DFT results

Crystal, Space group, System, Functional, Remark, Result, measured
PtPdGeSi, Pm, 1:1 superlattice, r2SCAN, doubtful: it includes the strain energy of another functional's geometry, formation energy -0.52 eV/atom, -
ZrS2, -, "sheet, two layers, parallel, S over a deeper S", PBE+D3(BJ), -, computed smallest direct gap 1.638 eV, -
moly disulfide (MoS2), -, "ultrathin sheet, bilayer, one layer rotated by 180°, S directly above S", LAK, -, electron affinity 4.21 eV, -
lead monoselenide (PbSe), -, "ultrathin sheet, bilayer, 0° twist, Pb at the hollow site", rVV10, doubtful, electron affinity 5.90 eV, -
strontium sulphite (SrSO3), P21/m, -, revPBE+D3(BJ), -, mean electron effective mass 1.03 m_e, -
indium(II) telluride (InTe), -, "ultrathin sheet, bilayer, one layer rotated by 180°, Te directly above Te", LDA, -, electron affinity 4.11 eV, -
Nb2Ta2TiHfC6, P3m1, 1:1 superlattice, r2SCAN, -, density of states within about 0.4 eV of the Fermi level 0.292 states/eV per atom, -
BP, -, "sheet, two layers, turned 180°, B over a hollow", r2SCAN+rVV10, -, lattice constant a 3.198 Å; mean distance to the nearest neighbour 1.846 Å; height between the outermost atoms 3.959 Å; spacing of the two layers' centres 3.959 Å, -
LuZr, P-3m1, 4 + 4 superlattice, PBE, -, volume 26.0 Å³/atom, -
SnPdCu2, Pmn21, -, r2SCAN, doubtful: it includes the strain energy of another functional's geometry, formation energy -0.19 eV/atom, -
zinc-blende gallium(III) antimonide, F-43m, -, PW91, -, computed band gap 0.00 eV, "band gap 0.72 eV (sphalerite, at Γ)"
LuLaGeI2, -, "ultrathin sheet, 180°-twisted bilayer, I-on-Lu stacking", HSE06, "doubtful: the run may have ended in a false, metastable or unconverged electronic or spin state", electron affinity 4.07 eV, -
BiSbSeTe2, -, "ultrathin sheet, 180°-twisted bilayer, Te-on-Se stacking", LDA, doubtful, electron affinity 5.37 eV, -
Zn3CdSe2Te2, P3m1, -, optB86b-vdW, -, volume 27.3 Å³/atom, -
Bi2Te3, -, "sheet, two layers, parallel, Te over a deeper Te", LDA, -, electron affinity 4.71 eV, -
tungsten(IV) sulfide (WS2), -, "ultrathin sheet, bilayer, 0° twist, S at the hollow site", LDA, doubtful, electron affinity 4.08 eV, -